{"formula": "La2ZrCu", "sg": "Cmmm", "xc": "DFT-r2SCAN", "Cu NQCC (absolute value) [MHz]": 18.7, "highest zero-field quadrupole resonance frequency of the Cu nuclei [MHz]": 9.63}
{"formula": "Ca2NbO4", "sg": "Pbam, #55", "xc": "DFT-r2SCAN", "per-atom electron population of the occupied Nb(4d) states": 2.9, "centroid of the occupied Nb 4d PDOS (E_VBM = 0) [eV]": -4.73, "per-atom electron population of the occupied O(2p) states": 5.1, "centroid of the occupied O 2p PDOS (E_VBM = 0) [eV]": -5.04}